Computed values

Formula & Space group & Method & Result \\
\hline
Hf4NbC4 & I4/m & r2SCAN & wavelength (dip in reflectance) 700 nm; reflectance (dip in reflectance) 45 % \\
CsLa3CBr6 & C2/m & r²SCAN+rVV10 & mean Bader charge (Cs) 0.87 e; mean Bader charge (La) 1.70 e; mean Bader charge (C) -1.42 e; mean Bader charge (Br) -0.76 e \\
lutetium orthoniobate (LuNbO$_4$) & P2/c & HSE06 & computed band gap 4.97 eV \\
Pt$_5$B & P2$_1$/c & r2SCAN & states at Fermi level with spin-orbit coupling 0.65 per eV per atom; cohesive energy with spin-orbit coupling 5.41 eV/atom \\